IrTi3 (Fm-3m) was studied in r²SCAN, where its states at Fermi level with spin-orbit coupling equals 0.54 per eV per atom and its cohesive energy with spin-orbit coupling equals 5.71 eV/atom. Mg2Sc13 (P-1) was studied in r²SCAN, where its field gradient Vzz (Mg) equals 0.52 ×10²¹ V/m², its field gradient's asymmetry (Mg) equals 0.33, its quadrupole coupling size (Mg) equals 2.51 MHz and its highest NQR line (Mg) equals 0.739 MHz. Within r²SCAN, Fe4Ni2GeSi (P-4m2) is found to have a colour CIELAB (L*) of 77, a colour CIELAB (a*) of 3, a colour CIELAB (b*) of 3 and a colour CIELAB (C*) of 4. Within r²SCAN, Pt4Pd5Rh (C2/m) is found to have a Curie temperature of 337 K, a mean field temperature of 513 K, a Curie Weiss temperature of 472 K and a magnon bandwidth of 757 meV. Within r²SCAN, InY2 (Pnma) is found to have a net moment of 0.29 μB/atom. Within r²SCAN, BaNi2Si2 (Cmcm) is found to have an electrons per atom (filled shells, Ba 5p) of 6.0, a band centre from the Fermi level (filled shells, Ba 5p) of -13.68 eV, an electrons per atom (filled shells, Ni 3d) of 8.9, a band centre from the Fermi level (filled shells, Ni 3d) of -2.33 eV, an electrons per atom (filled shells, Si 3p) of 3.3 and a band centre from the Fermi level (filled shells, Si 3p) of -3.21 eV. Within r²SCAN+rVV10, Li3AsO4·8H2O (P1) is found to have an energy above hull of 0.0 meV/atom, a cohesive energy of 3.81 eV/atom and a density of 1.86 g/cm³. GaPt6Mg (P4/mmm) was studied in r²SCAN, where its shear modulus equals 85.4 GPa, its Young's modulus equals 227 GPa, its Poisson ratio equals 0.33, its density equals 17.5 g/cm³, its hydrostatic bulk modulus equals 223 GPa and its universal anisotropy index equals 0.42. V6CrSb3O24 (R3) was studied in r²SCAN+U, where its other spins edge below the valence band top equals 0.78 eV and its other spins edge above the conduction band bottom equals 0.07 eV. Within r²SCAN, LaMnRuAs2 (I-4m2) is found to have a calculated band gap of 0.00 eV. Within HSE06, Ac3NaS4 (Pm-3m) is found to have a calculated band gap of 0.00 eV. Within r²SCAN+rVV10, PaCsOBr4 (C2/m) is found to have a field gradient Vzz (Cs) of 6.00 ×10²¹ V/m², a field gradient's asymmetry (Cs) of 0.66, a quadrupole coupling size (Cs) of 0.497 MHz, a highest NQR line (Cs) of 0.102 MHz, a field gradient Vzz (Pa) of -40.5 ×10²¹ V/m² and a field gradient's asymmetry (Pa) of 0.36. Within r²SCAN, CrMo5V4 (P4/mmm) is found to have a permittivity at 633 nm (ε1) of -2.3 and a permittivity at 633 nm (ε2) of 29. Cu3BaNa4F12 (Im-3) was studied in r²SCAN, where its energy of formation equals -2.65 eV/atom. Within r²SCAN, CuZn2Al (Pmmn) is found to have an electrons per atom (filled shells, Cu 3d) of 9.8, a band centre from the Fermi level (filled shells, Cu 3d) of -3.90 eV, an electrons per atom (filled shells, Zn 3d) of 10, a band centre from the Fermi level (filled shells, Zn 3d) of -8.19 eV, an electrons per atom (filled shells, Al 3p) of 3.2 and a band centre from the Fermi level (filled shells, Al 3p) of -4.38 eV. Within r²SCAN + SOC, C7H6ClFN2S (P-1) is found to have a valence spin splitting of 0.00 meV, a valence spin splitting coefficient α of 0.00 eV Å, a conduction spin splitting of 0.00 meV and a conduction spin splitting coefficient α of 0.00 eV Å. In2Y5Te2 (Cmce) was studied in r²SCAN+rVV10, where its bulk modulus equals 64 GPa. Within r²SCAN, Zn5Cu (Amm2) is found to have a mean Bader charge (Cu) of -0.17 e and a mean Bader charge (Zn) of 0.03 e. RuMo3V6 (P21/m) was studied in r²SCAN, where its nearest neighbours (V–Mo) equals 2.57 Å, its nearest neighbours (V–V) equals 2.58 Å and its nearest neighbours (V–Ru) equals 2.59 Å. Within r²SCAN+U, SrVP2O8 (C2/m) is found to have an electrons per atom (filled shells, V 3d) of 2.9, a band centre from the valence band top (filled shells, V 3d) of -3.42 eV, an electrons per atom (filled shells, P 3p) of 1.0, a band centre from the valence band top (filled shells, P 3p) of -5.65 eV, an electrons per atom (filled shells, O 2p) of 5.0 and a band centre from the valence band top (filled shells, O 2p) of -3.45 eV. Cs2K3TlF6 (C2/m) was studied in r²SCAN, where its mean Bader basin volume (Cs) equals 33.4 Å³, its mean Bader basin volume (K) equals 20.0 Å³, its mean Bader basin volume (Tl) equals 29.9 Å³ and its mean Bader basin volume (F) equals 17.7 Å³. Within r²SCAN, Zn9Pd2La3 (Immm) is found to have an energy of formation of -0.47 eV/atom. Within r²SCAN+rVV10, K3Na3CdBr8 (R-3m) is found to have a quadrupole coupling size (Na) of 0.531 MHz, a highest NQR line (Na) of 0.271 MHz, a field gradient Vzz (Cd) of 0.93 ×10²¹ V/m² and a field gradient's asymmetry (Cd) of 0.00. Within HSE06, C12H12F5NO4Ti (P-1) is found to have a calculated band gap of 4.12 eV. Fe5Mn3 (Pmm2) was studied in r²SCAN, where its density equals 7.40 g/cm³. Within r²SCAN, InCu6O8 (Fm-3m) is found to have a permittivity at 633 nm (ε1) of 3.0 and a permittivity at 633 nm (ε2) of 2.7. ScNa2KBr6 (R3) was studied in r²SCAN+rVV10, where its electron mass (in the ab plane) equals 28 m_e and its electron mass (along c) equals 17 m_e. Within r²SCAN, V6Mo (R-3) is found to have an interband ε2 (3 eV) of 22 and an interband ε2 (5 eV) of 9.6. Within HSE06, MoMnS4 (Cmm2) is found to have a calculated least direct gap of 0.72 eV. AuGeAs (C2) was studied in r²SCAN, where its gap slope with pressure equals 27.5 meV/GPa, its calculated gap slope with log volume equals -1.71 eV, its calculated least direct gap slope with log volume equals -2.82 eV and its hydrostatic bulk modulus equals 62.1 GPa. NbTa2C2 (C2/c) was studied in r²SCAN, where its permittivity at 633 nm (ε1) equals 5.4 and its permittivity at 633 nm (ε2) equals 22. Within r²SCAN + SOC, CuSrSbS3 (Pbam) is found to have a valence spin splitting of 0.00 meV, a valence spin splitting coefficient α of 0.00 eV Å, a conduction spin splitting of 0.00 meV and a conduction spin splitting coefficient α of 0.00 eV Å.